spin-polarised G0W0@HSE06 (with PBE+U's spin-orbit coupling added) gives chalcopyrite-type silver iron sulfide an energy separation between spin-up and spin-down conduction band minima from one-shot GW on HSE06 with spin-orbit interaction of 0.00 eV, an Eg (HSE06+G0W0+SOC) of 1.98 eV and an offset of the lowest unoccupied d level above the conduction band edge from HSE06-based G₀W₀ including spin-orbit coupling of 0.00 eV. spin-polarised G0W0@HSE06 (with PBE+U's spin-orbit coupling added) predicts that perovskite rubidium cobalt fluoride has an energy separation between spin-up and spin-down conduction band minima from one-shot GW on HSE06 with spin-orbit interaction of 0.00 eV, an Eg (HSE06+G0W0+SOC) of 7.83 eV and an offset of the lowest unoccupied d level above the conduction band edge from HSE06-based G₀W₀ including spin-orbit coupling of 0.17 eV. spin-polarised G0W0@HSE06 (with PBE+U's spin-orbit coupling added) gives ε-FeO(OH) in Pmn21 an energy separation between spin-up and spin-down conduction band minima from one-shot GW on HSE06 with spin-orbit interaction of 0.00 eV, an Eg (HSE06+G0W0+SOC) of 4.05 eV and an offset of the lowest unoccupied d level above the conduction band edge from HSE06-based G₀W₀ including spin-orbit coupling of 0.00 eV. spin-polarised G0W0@HSE06 (with PBE+U's spin-orbit coupling added) predicts that MnO2 (manganese dioxide) in I4/m has an energy separation between spin-up and spin-down conduction band minima from one-shot GW on HSE06 with spin-orbit interaction of 0.00 eV, an Eg (HSE06+G0W0+SOC) of 3.26 eV and an offset of the lowest unoccupied d level above the conduction band edge from HSE06-based G₀W₀ including spin-orbit coupling of 0.00 eV. spin-polarised G0W0@HSE06 (with PBE+U's spin-orbit coupling added) predicts that NiAs-type manganese selenide has an energy separation between spin-up and spin-down conduction band minima from one-shot GW on HSE06 with spin-orbit interaction of 0.00 eV, an Eg (HSE06+G0W0+SOC) of 2.57 eV and an offset of the lowest unoccupied d level above the conduction band edge from HSE06-based G₀W₀ including spin-orbit coupling of 0.00 eV. spin-polarised G0W0@HSE06 (with PBE+U's spin-orbit coupling added) predicts that rutile-type manganese(II) fluoride has an energy separation between spin-up and spin-down conduction band minima from one-shot GW on HSE06 with spin-orbit interaction of 0.00 eV, an Eg (HSE06+G0W0+SOC) of 7.22 eV and an offset of the lowest unoccupied d level above the conduction band edge from HSE06-based G₀W₀ including spin-orbit coupling of 2.71 eV. spin-polarised G0W0@HSE06 (with PBEsol+U's spin-orbit coupling added) predicts that Co1 Fe4 Mg1 O8 in R3m has an energy separation between spin-up and spin-down conduction band minima from one-shot GW on HSE06 with spin-orbit interaction of 0.47 eV, an Eg (HSE06+G0W0+SOC) of 2.69 eV and an offset of the lowest unoccupied d level above the conduction band edge from HSE06-based G₀W₀ including spin-orbit coupling of 0.00 eV.